Calculated properties

Compound; Symmetry; Functional; Result
Rb2NaInBr6; Fm-3m, cubic; r2SCAN+rVV10; "theoretical density 3.98 g/cm^3; decomposition energy (negative if stable) 20 meV/atom; cohesive energy of the solid 3.01 eV/atom"
La3Fe2Re2O12; P1, triclinic; r²SCAN; formation energy per atom -2.51 eV/atom
MnNi2Be2; I4mm, tetragonal; r²SCAN; "highest magnetic moment on any atom 3.42 μ_B; saturation magnetization 0.00 T; unsigned degree of spin polarisation at E_F 0.0 %; E(lowest non-FM order) − E(FM) -101.2 meV per magnetic atom"
Ag3Co2F7; P1, triclinic; r2SCAN+U; calculated smallest direct gap 1.57 eV
Ce3Co2Ge7; Cmmm; r²SCAN; net spin moment 0.11 μ_B/atom
BaSrI4; Pmc21; HSEsol; formation energy per atom -1.96 eV/atom
La7CoN2; P-3m1, trigonal; r²SCAN; calculated bandgap 0.00 eV
La4N2Te3; C2/m, monoclinic; r2SCANh; formation energy per atom -1.94 eV/atom
Li8Pd9Pb3; C2/m, monoclinic; GGA-PBE; calculated bandgap 0.00 eV
VMo2C2; Cmc21, orthorhombic; r²SCAN; net spin moment 0.00 μ_B/atom
VReTcP; I-4, tetragonal; r²SCAN; "theoretical density 11.44 g/cm^3; decomposition energy (negative if stable) 40 meV/atom; cohesive energy of the solid 5.96 eV/atom; density of states at the Fermi energy 0.61 per eV per atom"
K2AgAuF8; Fmmm, orthorhombic; r²SCAN; volume 16.8 A^3/atom
LaBiO3; P21/m, monoclinic; HSE; net spin moment 0.00 μ_B/atom
YOI; P4/nmm; HSE; calculated smallest direct gap 4.77 eV
antifluorite Li2Te; -; PBEsol's harmonic phonons; "ΔE_g(ZPR) at fixed lattice constants -133 meV; band gap renormalization at 300 K (fixed lattice) -210 meV"
Tl2NiMnO6; Fm-3m; GGA-PBE; formation energy per atom -0.73 eV/atom